At the r²SCAN with a full core hole level, an O atom (of a hydroxyl; neighbours Zn at 2.02 Å (which has 4 O), In at 2.15 Å (6 O), In at 2.46 Å (6 O); H at 0.969 Å; 0.97 Å from the defect) at interstitial H (charge +1; as a hydroxyl; nearest metals Zn at 2.4 Å, In at 2.6 Å, In at 2.7 Å, In at 2.8 Å and In at 2.8 Å) in a-InGaZnO4 obtained at a quenching rate of 3 K ps⁻¹ (1 eV broadening, energies calibrated against the measured ZnO peak) (remark: such values missed their lab check; a learned potential made the glass) shows an onset energy of the oxygen K-edge NEXAFS spectrum at the 0.25 Mb level of 533.52 eV, an absorption-weighted mean photon energy ⟨E⟩ at the O K edge from 528 to 548 eV of 539.41 eV, an O K-edge XAS peak position (1st of 2 peaks) of 535.5 eV and a photon energy of O K-edge absorption peak 2 of 2 of 541.4 eV.